Computed values

cubic rhodium aluminide (Pm-3m, #221), randomly placed Ni atoms on Rh sites, concentration 24% on the rhodium sublattice, 11.8 per 100 sites overall | PBEsol | typical nearest-neighbor distance d(Ni–Ni) 3.01 Å | typical d_NN(Ni→Rh) 2.92 Å | typical d_NN(Ni→Al) 2.51 Å | typical nearest-neighbor distance d(Rh–Rh) 2.94 Å | typical d_NN(Rh→Al) 2.55 Å | typical nearest-neighbor distance d(Al–Al) 2.90 Å